Computed values

| Crystal | Symmetry | Method | Conduction-band effective mass [mₑ] |
|---|---|---|---|
| orthorhombic ordered Ba0.5Sr0.5HfO3 | Amm2 | r²SCAN | 0.49 |